First-principles data

In3AlAs4 in #215, calculated at 600 K / r2SCAN+rVV10 / third-order force as a percentage of the second-order force for classical thermal displacements: 25 / percent 4-phonon contribution to τ⁻¹ of heat-carrying phonons: 24 / Wigner coherence term as a percentage of total κ_L: 2
SrLaNiRuO6 in #7, calculated at 300 K / r2SCAN+U / third-order force as a percentage of the second-order force for classical thermal displacements: 16 / percent 4-phonon contribution to τ⁻¹ of heat-carrying phonons: 6 / Wigner coherence term as a percentage of total κ_L: 10